At the RPBE//r²SCAN+rVV10 level, gaseous GaHF2 (remark: only r2SCAN+rVV10 has a lab check's verdict) shows a dimerization energy per dimer, negative if bound of -1.19 eV.